Simulation summary

With HSE06-D3(BJ)//r²SCAN+rVV10, we obtain for a full inhibitor layer of 1,2-ethanedithiol (bound by ethanedithiol + OH* → C2H5S2* + H2O) on amorphous Al₂O₃ surface bearing 7.2 OH groups per nm² (1.11 nm² supercell, coverage of 2.7 molecules/nm²) (remark: r2SCAN+rVV10 missed its lab check on layers' densities and losses; one patch of a glass that a learned potential made; the full layer is unfavourable at 200 °C and 100 Pa; the slab has a lower form) a total reaction energy of the layer divided by its number of molecules of -0.35 eV and a ΔEr of re-attaching the weakest-held molecule of -0.12 eV.
Calculations on a full inhibitor layer of aniline (bound by aniline + OH* → C6H6N* + H2O) on amorphous SiO₂ surface bearing 4.1 OH groups per nm² (1.45 nm² supercell, coverage of 3.4 molecules/nm²) with rev-vdW-DF2//r²SCAN+rVV10 (remark: r2SCAN+rVV10 missed its lab check on layers' densities and losses; one patch of a glass that a learned potential made; the full layer is unfavourable at 200 °C and 100 Pa; the slab has a lower form; this layer may not form) yield a total reaction energy of the layer divided by its number of molecules of 0.18 eV and a ΔEr of re-attaching the weakest-held molecule of 0.28 eV.